Within vdW-DF-cx, Hf substituting for Lu in Lu2Si2O7 (C2/m) (1 in 6) (remark: doubtful: it includes the strain energy of another functional's geometry) is found to have an energy of substitution of 2.61 eV.
Nickel on the vanadium site (Ni_V) in tetragonal TaVO4 (I-4m2) (1 in 5) was studied in PBEsol, where its energy of substitution equals 3.13 eV.
Selenium on the bromine site (Se_Br) (2-fold site) in rhombohedral KBr3 (R-3m) (1 in 24) was studied in r²SCAN+rVV10, where its energy of substitution equals 1.51 eV.
Within MACE-MPA-0 (machine-learned potential), arsenic on the aluminum site (As_Al) in C38-type AlMnGe (1 in 8) is found to have an energy of substitution of 0.66 eV.
Within BLYP, Pb substituting for Mg in post-perovskite MgGeO3 (Cmcm) (1 in 6) (remark: doubtful: it includes the strain energy of another functional's geometry) is found to have an energy of substitution of 5.33 eV.
Within SevenNet-0 (machine-learned potential), Bi substituting for Se (site 3 of 5) in NbMo3S3Se5 (Cm) (1 in 10) (remark: doubtful: it includes the strain energy of another functional's geometry) is found to have an energy of substitution of 1.55 eV.
Within r²SCAN+rVV10, Sb substituting for P (next to 4 In) in In5GaP4As2 (P-4m2) (1 in 8) is found to have an energy of substitution of 0.64 eV.
Zinc on the iron site (Zn_Fe) in monoclinic NiCo8Fe (Pm) (1 in 4) was studied in GAM (remark: doubtful: it includes the strain energy of another functional's geometry), where its energy of substitution equals 0.02 eV.
Ca substituting for K in K2H2FeOF5 (C2/c) (1 in 8) was studied in r²SCAN, where its energy of substitution equals -2.59 eV.
Copper on the iron site (Cu_Fe) in tetragonal SnMnFe2N (P4/mmm) (1 in 12) was studied in PBEsol (remark: doubtful), where its energy of substitution equals 1.19 eV.
Within MACE-MPA-0 (machine-learned potential), tin on the gallium site (Sn_Ga) (next to 6 Ga and 6 Ti) in trigonal Ga2TaTi3N2 (P3m1) (1 in 8) is found to have an energy of substitution of 0.38 eV.
Mercury on the cadmium site (Hg_Cd) in wurtzite-stannite SnCdCu2S4 (1 in 4) was studied in LDA (remark: doubtful: it includes the strain energy of another functional's geometry), where its energy of substitution equals 0.73 eV.